Computed values

Zr6N5 [C2/m]
functional: r2SCAN
unscreened plasma energy of free electrons: 3.81 eV
least unscreened plasma energy over polarisations: 3.33 eV
lowest plasmon: 15.23 eV
plasmonic quality −ε1/ε2 at 633 nm: 0.60
sunlight absorbed by an opaque piece: 33 %
daylight through a 10 nm film: 23 %

Pd-Cu-Al compound Pd4CuAl [C2/m]
functional: r2SCAN
unscreened plasma energy of free electrons: 6.15 eV
least unscreened plasma energy over polarisations: 5.77 eV
plasmonic quality −ε1/ε2 at 633 nm: 0.53
sunlight absorbed by an opaque piece: 34 %
daylight through a 10 nm film: 29 %
width of hyperbolic range: 0.00 eV

Ca-Ir-Ag compound Ca3IrAg2 [Cmmm]
functional: r2SCAN
unscreened plasma energy of free electrons: 3.99 eV
least unscreened plasma energy over polarisations: 3.88 eV
lowest plasmon: 10.82 eV
plasmonic quality −ε1/ε2 at 633 nm: 0.93
sunlight absorbed by an opaque piece: 33 %
daylight through a 10 nm film: 39 %

Fe-Pd compound Fe3Pd [P4/mmm]
functional: r2SCAN
unscreened plasma energy of free electrons: 5.95 eV
least unscreened plasma energy over polarisations: 5.88 eV
plasmonic quality −ε1/ε2 at 633 nm: 0.22
sunlight absorbed by an opaque piece: 34 %
daylight through a 10 nm film: 24 %
width of hyperbolic range: 0.00 eV

Y-Ni-Zn compound Y3NiZn [Fmmm]
functional: r2SCAN
unscreened plasma energy of free electrons: 2.65 eV
least unscreened plasma energy over polarisations: 2.04 eV
lowest plasmon: 12.68 eV
plasmonic quality −ε1/ε2 at 633 nm: 0.32
sunlight absorbed by an opaque piece: 41 %
daylight through a 10 nm film: 30 %

barium copper silicide (BaCuSi) [P213]
functional: r2SCAN
unscreened plasma energy of free electrons: 2.07 eV
lowest plasmon: 0.96 eV
width of clear window above plasmon: 0.00 eV
sunlight absorbed by an opaque piece: 52 %
daylight through a 10 nm film: 24 %
mean interband ε2 from 800 to 2500 nm: 19

neodymium platinum germanide (NdPtGe2) [Immm]
functional: r2SCAN
unscreened plasma energy of free electrons: 3.45 eV
least unscreened plasma energy over polarisations: 2.53 eV
lowest plasmon: 15.70 eV
sunlight absorbed by an opaque piece: 49 %
daylight through a 10 nm film: 24 %
width of hyperbolic range: 0.00 eV

Mg3Rh2Ga [Fd-3m]
functional: r2SCAN
unscreened plasma energy of free electrons: 3.05 eV
lowest plasmon: 15.74 eV
plasmonic quality −ε1/ε2 at 633 nm: 0.19
sunlight absorbed by an opaque piece: 38 %
daylight through a 10 nm film: 25 %
mean interband ε2 from 800 to 2500 nm: 45

Cu-Zn compound Cu2Zn3 [Imma]
functional: r2SCAN
unscreened plasma energy of free electrons: 7.40 eV
least unscreened plasma energy over polarisations: 6.37 eV
lowest plasmon: 12.67 eV
plasmonic quality −ε1/ε2 at 633 nm: 1.9
sunlight absorbed by an opaque piece: 21 %
daylight through a 10 nm film: 30 %

Ca-La-Ir compound CaLa3Ir8 [R3m]
functional: r2SCAN
unscreened plasma energy of free electrons: 2.64 eV
least unscreened plasma energy over polarisations: 2.51 eV
lowest plasmon: 12.68 eV
plasmonic quality −ε1/ε2 at 633 nm: 0.37
sunlight absorbed by an opaque piece: 34 %
daylight through a 10 nm film: 18 %

barium indium germanide (Ba3In2Ge2) [Immm]
functional: r2SCAN
unscreened plasma energy of free electrons: 2.04 eV
least unscreened plasma energy over polarisations: 0.65 eV
lowest plasmon: 10.00 eV
interband onset: 0.37 eV
sunlight absorbed by an opaque piece: 58 %
daylight through a 10 nm film: 28 %

Zr-Pt-In compound Zr3Pt2In3 [P-62m]
functional: r2SCAN
unscreened plasma energy of free electrons: 3.13 eV
least unscreened plasma energy over polarisations: 2.33 eV
lowest plasmon: 13.65 eV
plasmonic quality −ε1/ε2 at 633 nm: 0.08
sunlight absorbed by an opaque piece: 41 %
daylight through a 10 nm film: 21 %